Simulation summary

FeCrO₃(120) (space group No. 33) by r2SCAN+U -> surface energy σ 1.65 J/m2
Cd2In6Sn2AsP9 (space group P1), (012) surface by r2SCAN+rVV10 -> surface energy σ 0.84 J/m2
Ba₂SnSbO₆(100) (space group No. 139) by r2SCAN+rVV10 -> surface energy σ 1.01 J/m2
MgZn2O3 (space group P3m1), (11-20) surface by DFT-r2SCAN -> surface energy σ 1.29 J/m2